Computed values

Q: What does r2SCAN on HSE06 geometries give for a nearest-neighbor Al_In–Mo_In pair in bixbyite In₂O₃ (charge +1, spin 1, on the In site with 6 O at a mean 2.18 Å and the In site with 6 O at a mean 2.19 Å, about C1 symmetry, nucleus: In with 6 O at 2.13 to 2.28 Å, 3.31 Å from the atom with the most spin) (remark: the isotropic part lacks core polarization)?
A: The ¹¹⁵In isotropic hyperfine constant is 113 MHz and the anisotropic ¹¹⁵In hyperfine interaction constant b (A∥ = a + 2b) is 1.04 MHz.

Task: estimate the LDA on r2SCAN+rVV10 geometries result for a shorted metal-ferroelectric-metal structure of Pca2_1 HfO₂(001) with Ti-terminated TiN(111) as top and bottom electrodes (8 cation planes thick, rock-salt TiN strained to fit the film, abrupt single-domain model, polarization counted from cubic fluorite, with 1/2 F added for each outermost cation at its top interface, polarized away from the top interface) (remark: the same calculation in HSE06 missed its lab check).
Answer: electron Schottky barrier height with polarization pointing away from the interface 1.08 eV, electron barrier Φ_e at the interface with positive bound polarization charge 1.04 eV, hole injection barrier at the electrode from which the polarization points away 3.22 eV and depth of the valence-band maximum below the electrode Fermi level (P toward the interface) 3.26 eV

Q: What does r²SCAN give for a Zn atom (bonded to 3 O and 1 H; to 4 O without the defect; 1.92 Å from the defect) at an O vacancy holding one H (charge +1; as H on metal; the missing O was bonded to 2 Ga and 1 Zn; nearest metals Ga at 1.9 Å, Zn at 2.0 Å, Ga at 2.5 Å, Ga at 2.5 Å and Zn at 3.5 Å) in amorphous gallium zinc oxide with an atomic Ga:Zn ratio of 2:1 (remark: such values missed their lab check; a learned potential made the glass; includes a lasting rearrangement of the glass)?
A: The nuclear quadrupole coupling constant C_Q of ⁶⁷Zn is 41.9 MHz and the η_Q is 0.17.

Q: What does r²SCAN give for Cu substituting for Ni at the (101) twin boundary in MnP-type NiSi (0.99 solute atoms per nm²) (remark: not checked against measurements; a lower structure may exist)?
A: The segregation energy from the same sort of site in bulk NiSi (negative if bound) at the most stable site is -0.51 eV.

Task: estimate the RPBE on rescaled r2SCAN geometries result for a free-standing (112̄0) slab, 0.82 nm thick, of intermetallic Cu₂Al₃ in No. 164 (number of atomic layers: 4, T: 300 K, transport axis: [0001]) (remark: not checked against measurements).
Answer: G_ball/W 5.70 G₀/nm, ballistic conductance per unit area 0.529 ×10¹⁵ S/m², ballistic conductance per unit area relative to bulk 0.862 and conductivity normalised by its bulk value at the same constant τ 0.703

Task: estimate the PBE0-D3(BJ)//ωB97X-D3(BJ) result for the gas-phase dissociative ionization e⁻ + Si(OMe)3(acac) → Si(OMe)3⁺ + acac + 2 e⁻ (acac: acetylacetonato) (remark: not checked against measurements).
Answer: 0 K thermochemical limit for the reaction 10.38 eV

Task: estimate the rev-vdW-DF2 result for HI adsorbed on Al/Sc-terminated Al3Sc(111) precovered with 6.0 I per nm² (1.16 nm² cell) (remark: this method missed its lab check on clean surfaces).
Answer: binding energy to the surface (negative if bound) -0.25 eV

Q: What does LAK on r2SCAN geometries give for the O atom (of those within 4 Å) whose 1s level changes most at an O vacancy holding one H (charge +1) in amorphous indium gallium oxide with an atomic In:Ga ratio of 2:1 (remark: such values missed their lab check; a learned potential made the glass; some sites aren't minima in HSE06; some sites include a lasting rearrangement of the glass)?
A: The ¹⁷O NMR quadrupolar coupling magnitude abs(C_Q), averaged over 24 sites is 3.45 MHz, the ¹⁷O C_Q magnitude (min of 24 sites) is 1.31 MHz, the ¹⁷O C_Q magnitude (max of 24 sites) is 5.55 MHz, the ¹⁷O NQCC (C_Q) magnitude scatter (1σ, N = 24 sites) is 1.26 MHz, the mean magnitude of the ¹⁷O quadrupolar coupling constant C_Q over the 5 sites coordinated by 2 In and 1 Ga is 4.71 MHz and the mean magnitude of the ¹⁷O quadrupolar coupling constant C_Q over the 3 sites coordinated by 2 In and 2 Ga is 2.65 MHz.

Q: What does r2SCAN+rVV10 give for one H2 molecule in ZnSnO₃ (amorphous) (remark: not checked against measurements; a learned potential made the glass; for the intact gas, which may also react with the glass; in some cells a lower site may be missing)?
A: The insertion energy at the most favorable site (from the gas phase, negative when bound, median across 3 cells) is 0.26 eV and the dissolution energy at the most favorable site including zero-point energy (referenced to the free gas, negative for binding, median across 3 cells) is 0.41 eV.

Task: estimate the PBEsol ΔSCF on r2SCAN+rVV10 geometries result for a surface O atom (bonded to 3 Mo, and to Hf of the adsorbate; 0.2 Å above the adsorbate-free surface's top heavy atom) beside intact adsorbed HfCp2Cl2 on Mo(110), with half a layer of O in threefold hollows (2×1) (coverage 0.89 per nm²) (remark: its lab check passed, but had no case like this).
Answer: E_B(O 1s) (E_F = 0, calibrated to one experimental line) 530.98 eV

Task: estimate the r2SCAN with HSE06 band edges result for the Na_Ba defect in rhombohedral BaO₃Ti (Δμ_i = 0 for all elements, relative to the elemental phases) (remark: not checked against measurements).
Answer: formation energy ΔE_f with the Fermi level at the center of the bandgap 3.84 eV and preferred defect charge q with the electron chemical potential at mid-gap -1 e

Task: estimate the r2SCAN+rVV10 result for P in No. 64 (black phosphorus structure, a < c < b, uniaxial tension along [001], other stresses relaxed).
Answer: transverse strain along [100] at 1% tensile strain -0.2 %, transverse strain along [100] at 2.5% tensile strain -0.4 %, transverse strain along [100] at 5% tensile strain -0.8 %, transverse strain along [100] at 7.5% tensile strain -1.1 %, transverse strain along [100] at 10% tensile strain -1.3 % and transverse strain along [100] at 12.5% tensile strain -1.6 %

Q: What does GGA-PBEsol give for the band of the O-H stretch of weakly hydrogen-bonded OH bonded to Si (the higher in wavenumber of 2 such; 2 modes per cell) at the reacting site before the step O-SiMe3* + ZrCl4 → O-ZrCl3* + SiMe3Cl (earlier: SiMe3(NMe2) binds at O-H and loses NMe2 as HNMe2) on alpha-cristobalite SiO₂ (101) surface carrying 4.9 × 10¹⁴ single silanols/cm² (1.6 nm² supercell) (remark: such values missed their lab check in r2SCAN+rVV10)?
A: The ω_harm (intensity-weighted mean) is 3574 1/cm.

Q: What does RPBE//r2SCAN+rVV10 give for the reaction Si-H* + Si3H8 → Si-SiH2(SiH3)* + SiH4 (ligand exchange on a hydrogen-ended surface) on Si(100)-2×1 fully terminated by H–Si–Si–H dimers (1.18 nm² surface cell) (remark: not checked against measurements)?
A: The E_a (from the adsorbed state) is 2.32 eV, the transition state energy E_TS referenced to the non-interacting reactants is 2.75 eV, the E_a,rev (from adsorbed products) is 2.41 eV and the overall ΔE‡ including the desorption step (greatest rise from any state to any that follows it) is 2.75 eV.

Q: What does r2SCAN+rVV10 give for an α-In₂Se₃-type monolayer of AlGaS₂Se with S-Al-Se-Ga-S stacking from the bottom (relaxed from a polar start, tetrahedral metal below and octahedral metal above) (remark: not checked against measurements; another form is lower than the polar one)?
A: The thickness from atomic positions (z_max − z_min) is 6.05 Å, the height of the middle anion above the metals' mean is 0.314 Å, the P_2D (out of plane, positive upward) is -15.37 pC/m and the electric potential of the vacuum above relative to the vacuum below is -1.736 V.

Q: What does PBEsol on HSE06 geometries give for S on O's site in monoclinic ZrO2 in P21/c (charge -1, spin 1/2, on the O site with 3 Zr at a mean 2.09 Å, about C1 symmetry, nucleus: S with 4 Zr at 2.39 to 3.07 Å and 2 O at 2.69 to 2.72 Å, part of the defect, 2.42 Å from the atom with the most spin)?
A: The C_Q(³³S) is -7.48 MHz and the Voronoi spin population of the atom is 0.013 electrons.